Within ωB97X-D3(BJ), gaseous Ta(O)H2⁻ (singlet, anion of: dihydridooxotantalum) (remark: a ground state's spin is unsure) is found to have a harmonic frequency ω_1 (of 6 modes, lowest first) of 218 1/cm, a harmonic frequency ω_2 (of 6 modes, lowest first) of 500 1/cm, a harmonic frequency ω_3 (of 6 modes, lowest first) of 585 1/cm, a harmonic frequency ω_4 (of 6 modes, lowest first) of 970 1/cm, a harmonic frequency ω_5 (of 6 modes, lowest first) of 1540 1/cm and a harmonic frequency ω_6 (of 6 modes, lowest first) of 1602 1/cm.
Within rev-vdW-DF2, the band of the O-H stretch of weakly hydrogen-bonded OH bonded to Si (one mode per cell) at the reacting site before the step O-H* + SiH2I2 → O-SiH2I* + HI on (101)-oriented alpha-cristobalite SiO2 with 4.9 Q3 Si-OH surface sites per nm² (1.6 nm² per periodic cell) (remark: such values missed their lab check in r2SCAN+rVV10) is found to have a harmonic vibrational wavenumber ν̃ of 3540 1/cm.
Within ωB97X-D3(BJ), gaseous SO(OH) (name: hydroxooxosulfur) is found to have a harmonic frequency ω_1 (of 6 modes, lowest first) of 100 1/cm, a harmonic frequency ω_2 (of 6 modes, lowest first) of 410 1/cm, a harmonic frequency ω_3 (of 6 modes, lowest first) of 828 1/cm, a harmonic frequency ω_4 (of 6 modes, lowest first) of 1083 1/cm, a harmonic frequency ω_5 (of 6 modes, lowest first) of 1231 1/cm and a harmonic frequency ω_6 (of 6 modes, lowest first) of 3786 1/cm.
Within DFT-PBEsol, the band of the wag of NH2 bonded to two Si (one mode per cell) at the reacting site after the step N-MoCl4* + NH3 → N-MoCl3(NH2)* + HCl (earlier: MoCl5 binds at N-H and loses Cl as HCl; one surface proton had also moved) on β-Si3N4(0001) with NH2 and NH coverages of 6.0 and 6.0 nm⁻² (1.5 nm² per periodic cell) (remark: such values missed their lab check in r2SCAN+rVV10; the product may have lower forms) is found to have a harmonic vibrational wavenumber ν̃ of 1250 1/cm.
Sb on a lattice site next to C on a lattice site in diamond cubic Si (charge -1, Cs but nearly C3v symmetry, local vibrational mode: the highest of 2) was studied in PBEsol at r2SCAN's lattice, where its harmonic frequency calculated in the 64-atom host supercell with one k-point equals 757 1/cm.
Within DFT-r2SCAN, interstitial O in alpha-Al2O3 (space group R-3c) (charge 0, C2 symmetry, local vibrational mode: the only one, mainly a stretch of O-O) (remark: its lab check passed, but had no case like this) is found to have an ω_harm of 1018 1/cm, a harmonic wavenumber after ¹⁶O → ¹⁸O isotopic substitution of the defect's oxygen of 991 1/cm and a harmonic vibrational frequency with one ¹⁶O atom 1.46 Å from the defect's O replaced by ¹⁸O of 991 1/cm.
A Zn-on-Ga antisite defect next to a N atom occupying an O lattice site in indium gallium zinc oxide (InGaZnO4) (space group P2/m, no. 10) (Ga and Zn ordered in rows, charge +3, C1 symmetry, local vibrational mode: the highest of 3) was studied in DFT-r2SCAN (remark: its lab check passed, but had no case like this), where its ω_harm equals 1092 1/cm and its localised-mode wavenumber in the harmonic approximation for ¹⁵N rather than ¹⁴N on the defect's N site equals 1069 1/cm.
The H interstitial next to a Be atom occupying an In lattice site in ZB InP (charge 0, C3v symmetry, local vibrational mode: the 2nd highest of 7 found about its light atoms, 2-fold degenerate) was studied in PBEsol at r2SCAN's lattice (remark: further local modes may be missing), where its harmonic frequency calculated in the 64-atom host supercell with one k-point equals 563 1/cm.
Within r2SCAN+rVV10, the band of the umbrella of CH3 bonded to Al and Si (mixed with the umbrella of CH3 bonded to Si; one mode per cell) at the reacting site after the step SiMe3(NMe2) → SiMe3* + NMe2* on bare AlN(10-10) (0.9 nm² cell) (remark: the product may have lower forms) is found to have a harmonic vibrational wavenumber ν̃ of 1280 1/cm.
Within r2SCAN+rVV10, the band of the antisymmetric C-H stretch of CH3 bonded to N (the lower in wavenumber of 2 such; 9 modes per cell) at the reacting site after the step Si-H* + Hf(NMe2)4 → Si-Hf(NMe2)3* + HNMe2 on Si0.5Ge0.5(100)-(2×1), with one H on each dimer atom (1.2 nm² cell) (remark: one random arrangement of the alloy; the product may have lower forms) is found to have an intensity-weighted mean harmonic frequency of 2989 1/cm, a Morse-corrected vibrational frequency of 2856 1/cm and a vibrational wavenumber in the harmonic approximation with hydrogen exchanged for deuterium of 2214 1/cm.
C on O's site next to Mg on Hf's site in HfZrO4 (space group Pc) (polar orthorhombic phase, Hf and Zr in alternate (001) planes, charge +2, at a 3-fold site of O, C1 symmetry, local vibrational mode: the 2nd highest of 3, mainly a stretch of O-C) was studied in DFT-r2SCAN (remark: its lab check passed, but had no case like this), where its ω_harm equals 1190 1/cm, its harmonic LVM frequency (defect carbon as ¹³C instead of ¹²C) equals 1160 1/cm and its ω_harm (¹⁶O→¹⁸O, one O at 1.32 Å from defect C) equals 1171 1/cm.
Within PBEsol at r2SCAN's lattice, C on Si's site next to Ge on Si's site in 4H-SiC (space group P63mc) (4H polytype, charge 0, Cs symmetry, local vibrational mode: the highest of 4, mostly of atoms other than the defect's C, in a phonon gap) (remark: its lab check passed, but had no case like this) is found to have an ω_harm of 717 1/cm.
Within ωB97X-D3(BJ), gaseous RuOI2⁻ (doublet, anion of: diiodooxoruthenium) is found to have a harmonic frequency ω_1 (of 6 modes, lowest first) of 49 1/cm, a harmonic frequency ω_2 (of 6 modes, lowest first) of 78 1/cm, a harmonic frequency ω_3 (of 6 modes, lowest first) of 157 1/cm, a harmonic frequency ω_4 (of 6 modes, lowest first) of 182 1/cm, a harmonic frequency ω_5 (of 6 modes, lowest first) of 274 1/cm and a harmonic frequency ω_6 (of 6 modes, lowest first) of 1064 1/cm.
Within r2SCAN+rVV10, a gain peak (mostly the O-H stretch of OH bonded to two Zr) in the infrared difference spectrum (after less before, reacting groups only, field normal to the surface, 20 cm-1 line width) of the step O-H* + MoO2Cl2 → O-MoO2Cl* + HCl on ZrO2(-111) (monoclinic, hydroxylated, 4.5 bridging OH/nm²) (1.3 nm² per periodic cell) (remark: such values missed their lab check in r2SCAN+rVV10; the product may have lower forms) is found to have a harmonic vibrational wavenumber ν̃ of 3832 1/cm.
S on O's site next to Sr on Hf's site in monoclinic HfO2 (space group P21/c) (charge +4, at a 3-fold site of O, C1 symmetry, local vibrational mode: the highest of 3, mainly a stretch of O-S) was studied in RPBE at r2SCAN's lattice (remark: its lab check passed, but had no case like this), where its ω_harm equals 906 1/cm.
Within RPBE, the H interstitial in 2H-WS2 (space group P63/mmc, no. 194) (2H polytype, at the measured lattice, charge 0, Cs symmetry, local vibrational mode: the 2nd highest of 4, a bend or wag of H across its bond to S) is found to have an ω_harm of 607 1/cm.
The band of the O-H stretch of hydrogen-bonded OH bonded to Si (mixed with the N-H stretch of hydrogen-bonded NH bonded to two Si; the lower in wavenumber of 2 such; one mode per cell) on amorphous Si2N2O slab bearing 1.7 NH2, 3.4 OH and 3.4 NH per square nanometer of surface (1.2 nm² per periodic cell) was studied in rev-vdW-DF2 (remark: such values missed their lab check in r2SCAN+rVV10; one small patch, and a learned potential made the glass), where its harmonic vibrational wavenumber ν̃ equals 3409 1/cm.
The band of the bend of OH bonded to three Zn (the lower in wavenumber of 2 such; one mode per cell) at the reacting site before the step O-H* + SiMe3(NMe2) → O-SiMe3* + HNMe2 on hydroxyl-covered wurtzite-type ZnO(0001) with 5.6 bridged OH groups per nm² (1.1 nm² per periodic cell) was studied in rev-vdW-DF2 (remark: such values missed their lab check in r2SCAN+rVV10; the slab has an unscreened polarization field; less sure, as it couples to atoms that were held), where its harmonic vibrational wavenumber ν̃ equals 432 1/cm.
Within RPBE at r2SCAN's lattice, a B atom occupying a Si lattice site in hafnon (HfSiO4) (charge -1, D2d symmetry, local vibrational mode: the 3rd highest of 3, mostly of atoms other than the defect's B, in a phonon gap) (remark: its lab check passed, but had no case like this) is found to have an ω_harm of 746 1/cm.
The band of the C-H stretch of CH bonded to three C (4 modes per cell) at the reacting site after the step C-H* + MoO2Cl2 → C-MoO2Cl* + HCl on (111)-oriented diamond with hydrogen termination (one H per topmost C) (0.9 nm² per periodic cell) was studied in DFT-PBEsol (remark: the product may have lower forms), where its intensity-weighted mean harmonic frequency equals 2927 1/cm.
Within ωB97X-D3(BJ), gaseous GeFI⁻ (doublet, anion of: fluoroiodogermylene) is found to have a harmonic frequency ω_1 (of 3 modes, lowest first) of 127 1/cm, a harmonic frequency ω_2 (of 3 modes, lowest first) of 196 1/cm and a harmonic frequency ω_3 (of 3 modes, lowest first) of 554 1/cm.
Within DFT-r2SCAN, the H interstitial next to a C atom occupying a N lattice site in h-BN (space group P63/mmc, no. 194) (at the measured lattice, charge 0, C3v symmetry, local vibrational mode: the only one, mainly a stretch of C-H) is found to have an ω_harm of 2965 1/cm, a wavenumber ν̃ in the harmonic approximation for ²H on the defect's H site of 2165 1/cm and a harmonic LVM frequency (defect carbon as ¹³C instead of ¹²C) of 2958 1/cm.
gaseous GaO(OH)⁺ (doublet, cation of: hydroxooxogallium) was studied in ωB97X-D3(BJ), where its harmonic frequency ω_1 (of 6 modes, lowest first) equals 172 1/cm, its harmonic frequency ω_2 (of 6 modes, lowest first) equals 180 1/cm, its harmonic frequency ω_3 (of 6 modes, lowest first) equals 701 1/cm, its harmonic frequency ω_4 (of 6 modes, lowest first) equals 792 1/cm, its harmonic frequency ω_5 (of 6 modes, lowest first) equals 917 1/cm and its harmonic frequency ω_6 (of 6 modes, lowest first) equals 3807 1/cm.
The band of the bend of OH bonded to Ge (2 modes per cell) at the reacting site before the step O-H* + Hf(NMe2)4 → O-Hf(NMe2)3* + HNMe2 on Ge(100)-(2×1) with coadsorbed OH and H (one pair per dimer, all OH along one edge of the dimer row) (1.3 nm² per periodic cell) was studied in rev-vdW-DF2, where its intensity-weighted mean harmonic frequency equals 915 1/cm.